CH$_3$-functionalized a-SiO$_2$ with 4.1 Si-CH$_3$ sites per nm², C atom (in a molecule with no bond to the surface; bonded to H, 2 C and Zr; one of 5 alike) of intact adsorbed ZrCp(NMe2)3, coverage 0.69 per nm² by HSE06 ΔSCF on r2SCAN+rVV10 geometries (remark: its lab check passed, but had no case like this; one small patch, and a learned potential made the glass) => core-level C 1s binding energy (from the vacuum level of the adsorbate-free surface, calibrated to one measured line) 289.14 eV
pristine Ir(111), C atom (bonded to 2 H, C and S) of intact adsorbed EtSH, coverage 0.98 per nm² by r2SCAN ΔSCF on r2SCAN+rVV10 geometries (remark: its lab check passed, but had no case like this) => core-level C 1s binding energy (from the Fermi level, calibrated to one measured line) 284.90 eV
bare Ru(0001), C atom (bonded to H and 2 C, and to Ru of the surface; one of 4 alike) of intact adsorbed MgCp2, coverage 0.99 per nm² by PBEsol ΔSCF on r2SCAN+rVV10 geometries (remark: its lab check passed, but had no case like this; partly dissociated, with a bond stretched by over 18%) => core-level C 1s binding energy (from the Fermi level, calibrated to one measured line) 284.15 eV
a-Al$_2$O$_3$ with OH coverage of 7.2 nm⁻², C atom (bonded to H and 2 C; C-C 1.38 to 1.43 Å; one of 4 alike) of intact adsorbed MgCp2, coverage 0.90 per nm² by PBEsol ΔSCF on r2SCAN+rVV10 geometries (remark: its lab check passed, but had no case like this; one small patch, and a learned potential made the glass; the surface is metastable, as it has a lower form; partly dissociated, with a bond stretched by over 18%; a bond of the surface opens) => core-level C 1s binding energy (from the vacuum level of the adsorbate-free surface, calibrated to one measured line) 288.42 eV
pristine Mo(110), C atom (in CH3; bonded to 3 H, and to 3 Mo of the surface) of the adsorbed product of the step NMe2* → NMe* + CH3* (earlier: NMe2 is adsorbed alone), coverage 0.89 per nm² by PBEsol ΔSCF on r2SCAN+rVV10 geometries (remark: its lab check passed, but had no case like this; the product may have lower forms) => core-level C 1s binding energy (from the Fermi level, calibrated to one measured line) 284.36 eV
Si(100)-(2×1), with one H on each dimer atom, C atom (in CH3O; bonded to 3 H and O) of reacted HCHO (turned into CH3O (with H from the slab, on Si)), coverage 0.85 per nm² by PBEsol ΔSCF on r2SCAN+rVV10 geometries (remark: other products may be lower) => core-level C 1s binding energy (from the vacuum level of the adsorbate-free surface, calibrated to one measured line) 290.79 eV
hydroxylated monoclinic HfO2(-111), with 2.3 terminal OH and 2.3 bridging OH per nm², C atom (in C3H7Cl2Si; bonded to 2 H and 2 C) of reacted Si(nPr)Cl3 (split into C3H7Cl2Si (on Hf and O) and Cl (on Hf)), coverage 0.76 per nm² by PBEsol ΔSCF on r2SCAN+rVV10 geometries (remark: its lab check passed, but had no case like this; other products may be lower) => core-level C 1s binding energy (from the vacuum level of the adsorbate-free surface, calibrated to one measured line) 289.57 eV